Crystal  Space group  Method  Remark  DOS within ~0.2 eV of E<sub>F</sub> [states/eV per atom]
Al<sub>3</sub>Cu<sub>4</sub>Ag<sub>3</sub>  #156  WC  doubtful  0.215